Simulation summary

Compound	Space group	System	Functional	Result
Li3YN2	Ia-3	-	HSE06 hybrid DFT	theoretical minimum direct band gap 3.32 eV; theoretical band gap including spin-orbit coupling 3.01 eV
MoIrSi	Pnma	(210) surface	the study of adsorption in HSE06 (starting from r2SCAN's structures)	adsorption energy E_ads of CO calculated with the HSE06 hybrid functional -2.084 eV
NiCo3O8	#166	-	r2SCAN+U+rVV10	exfoliation energy 22.5 meV/Å^2
ScHf5N6	C2/m	(131) surface	r2SCAN meta-GGA	work function 1.98 eV
ZrSnF6	P2/c	(001) surface	r2SCAN+rVV10	ionization potential (semilocal DFT) 7.96 eV; CBM depth below vacuum (semi-local functional) 3.69 eV
Ba3Cu2O5	Immm	-	r2SCAN meta-GGA	largest site-resolved magnetic moment 0.44 μB; magnetization 0.00 T; energy change from FM to the most stable non-FM ordering -70 meV per magnetic atom
TbMgAg	#189	-	r2SCAN meta-GGA	theoretical density 6.87 g/cm^3; formation energy with respect to competing phases -24 meV per atom; density of states at the Fermi level 0.75 per eV per atom
MgHg4O5	I-4m2	-	r2SCAN+rVV10	volume 16.0 Å^3/atom